DFT results

Calculations on orthorhombic Sn₂Si (tin silicide) (space group No. 74) with vdW-DF yield an electronic density of states near the Fermi level (within about 0.2 eV) of 0.111 states/eV per atom.
Calculations on monoclinic Cr₂HfZrN₄ (chromium hafnium zirconium nitride) (space group No. 10) with r2SCAN yield an electronic density of states near the Fermi level (within about 0.2 eV) of 0.215 states/eV per atom, a DOS spin polarization near E_F of -64.09 % and a largest on-site spin moment of 2.435 μ_B.
Calculations on SnGeCSe (space group R3m) with PBE+D3(BJ) yield an electronic density of states near the Fermi level (within about 0.2 eV) of 0.409 states/eV per atom and a ⟨v_F⟩ of 6.799 10⁵ m/s.
Calculations on Ge2SSe3 (space group P3m1) with PBE+D3(BJ) yield an electronic density of states near the Fermi level (within about 0.2 eV) of 0.215 states/eV per atom.
With rSCAN, we obtain for Al₂C₃Ti₅ MAX phase an electronic density of states near the Fermi level (within about 0.2 eV) of 0.288 states/eV per atom.
Calculations on orthorhombic Mn-Pd-Ni compound MnPd₂Ni (space group No. 25) (+1.8% shear strain between [100] and [010]) with PBEsol yield an electronic density of states near the Fermi level (within about 0.2 eV) of 1.182 states/eV per atom, a ⟨v_F⟩ of 2.253 10⁵ m/s, a largest on-site spin moment of 3.505 μ_B, a total energy per atom referenced to zero strain of 1.370 meV per atom and a shear stress τ of 1.860 GPa.
Calculations on epsilon-Ti2N (space group P42/mnm) with LDA yield an electronic density of states near the Fermi level (within about 0.2 eV) of 0.499 states/eV per atom.
Calculations on tetragonal Pd-Fe compound Pd₃Fe (space group No. 139) with rSCAN yield an electronic density of states near the Fermi level (within about 0.2 eV) of 0.543 states/eV per atom, a ⟨v_F⟩ of 3.760 10⁵ m/s, a DOS spin polarization near E_F of -41.57 % and a largest on-site spin moment of 3.480 μ_B. In experiments on Pd3Fe (Cu3Au type, Pm-3m), the ordered moment is 3.1 μB (for Fe, atomically ordered, neutron diffraction).